Calculated properties

delafossite copper gallium oxide (R-3m)
functional: PBEsol+U
hole mass (harmonic mean over directions): 1.871 m_e

RbBrF (I4/mmm)
functional: r2SCAN
hole mass (harmonic mean over directions): 2.160 m_e

LaBrClI (Pm), periodic 3/3 multilayer
functional: r2SCAN
hole mass (harmonic mean over directions): 1.270 m_e

Ag2AlGaS4 (I-4), periodic 1/1 multilayer
functional: EV93
hole mass (harmonic mean over directions): 0.940 m_e

sodium tantalate (R3c)
functional: vdW-DF3-opt2
remark: doubtful
hole mass (harmonic mean over directions): 5.182 m_e

K2ScInO4 (P-6m2), 2 + 2 superlattice
functional: PBEsol
hole mass (harmonic mean over directions): 1.237 m_e
median energy of the optical transitions: 8.044 eV

SiGeO4 (I-4), 3 + 3 superlattice
functional: r2SCAN
remark: doubtful
hole mass (harmonic mean over directions): 5.285 m_e

chalcopyrite-type zinc silicon phosphide
functional: PBEsol
hole mass (harmonic mean over directions): 0.269 m_e
measured: hole mass = 0.4 m_e

Rb4ZnCdPbSn (Cm)
functional: PBEsol
remark: doubtful: the gap is so narrow that the bands may be inverted
hole mass (harmonic mean over directions): 0.853 m_e

Cd2SiGeN4 (I-4), periodic 1/1 multilayer
functional: PBEsol+D3(BJ)
hole mass (harmonic mean over directions): 1.050 m_e

ordered Hf0.5Ti0.5S2 (P-3m1), periodic 3/3 multilayer
functional: HSE06+D3
hole mass (harmonic mean over directions): 0.295 m_e

In2SeSH2 (P1), periodic 1/1 multilayer
functional: rev-vdW-DF2
hole mass (harmonic mean over directions): 2.356 m_e